Al-site Ti at the [001] symmetric tilt Σ5 (210) boundary in the L1₂ intermetallic Al3Sc, solute swapped for an Al atom 1.3 Å from the plane of the boundary, one per 1.12 nm² of boundary area by r²SCAN (remark: not checked against measurements) → segregation energy relative to a substitutional site in bulk Al3Sc (negative = favorable segregation) 0.26 eV